Calculated properties

r2SCAN meta-GGA run on C3Si [No. 156] finished: unit-cell parameter a = 2.819 Å, c-axis lattice parameter = 4.710 Å
DFT (PBEsol) run on Mg2CdZn3Te6 [No. 156], Sb(Te) defect (site 4 of 6), dopant: Sb, 16.7% finished: unit-cell parameter a = 4.396 Å, c-axis lattice parameter = 21.93 Å, average distance from the dopant site to its 4 nearest neighbors = 2.648 Å, relative change in volume per atom = -0.494 %
DFT (PBEsol) run on PtFe3, (111) film, about 8 Å thick, with Au for the outermost Pt finished: density of states within about 0.2 eV of the Fermi energy = 1.100 states/eV per atom, spin polarization near the Fermi level = -66.08 %, maximum site-projected spin moment = 2.746 μB
revPBE run on L10 TiGa [P4/mmm], (110) surface, 9.8 Å film finished: vacuum work function = 3.6 eV
HSE06@PBE run on HfZrO4 [No. 115], N(O) defect (10-fold site), dopant: N, 12.5% (remark: doubtful) finished: theoretical largest spacing between adjacent energy levels near the Fermi level = 1.859 eV
PET-OMat-S (machine-learned potential) run on MnFe3 [No. 166] finished: wavenumber of the lowest-lying optical phonon at the Brillouin zone centre (negative if imaginary) = 108.0 cm⁻¹
r2SCAN meta-GGA run on HfZrTi2O8 [Imm2], (100) surface, 10.1 Å film finished: ⟨dNN⟩ = 1.920 Å, vertical distance between the film's topmost and bottommost nuclei = 9.280 Å, minimum atomic pair distance r_min = 1.764 Å
DFT-LDA run on In2SeS [No. 164], sheet, thickness of 2 layers finished: cleaving energy = 0.2 J/m2
r2SCAN+D4 run on Al3InPAs2Sb [Amm2], neutral Sb-on-P antisite, 32-atom cell, from the pure elements (remark: doubtful: it includes the strain energy of another functional's geometry) finished: defect formation energy = 1.1 eV
DFT (PBEsol) run on Ba2SrSi6(010) slab [No. 12], slab thickness = 8.0 Å finished: γ_surf = 0.7 J/m2
DFT (PBEsol) run on Nb3V [Pmma], (100) surface, 8.0 Å film finished: γ_surf = 2.5 J/m2
PBE+D3 run on Rb2SnBrCl5 [No. 107] finished: electron band mass = 0.56 m0